Calculated properties

According to BEEF-vdW, BCaSi in P-6m2 (compare: mixture) has a formation energy calculated with the BEEF-vdW functional of -0.355 eV/atom, a formation energy uncertainty from the BEEF-vdW ensemble of 0.090 eV/atom, an uncertainty in the energy above the competing-phase mixture of 41 meV per atom and a proportion of ensemble members predicting it to be more stable than the competing-phase mixture of 1 %.

According to BEEF-vdW, Cu3KTe3 in Pm-3n (compare: mixture) has a formation energy calculated with the BEEF-vdW functional of -0.291 eV/atom, a formation energy uncertainty from the BEEF-vdW ensemble of 0.064 eV/atom, an uncertainty in the energy above the competing-phase mixture of 34 meV per atom and a proportion of ensemble members predicting it to be more stable than the competing-phase mixture of 23 %.